Simulation summary

| Formula | System | Functional | Remark | N doping energy relative to HF and NH3 as reactants and H2O as product [eV per N] | Doping-induced shift of the dopant-side vacuum level relative to the far-side vacuum level [eV] |
|---|---|---|---|---|---|
| isolated slab with 6 metal-atom layers built from bulk P42/nmc ZrO2 in the (101) orientation | indexed on a 3.6 × 3.6 × 5.2 Å cell, bare, doped with 1 N for O and 1 F for O per 45 Å² cell, dopants in the second cation layer | r²SCAN+rVV10 | not checked against measurements | 1.744 | -0.57 |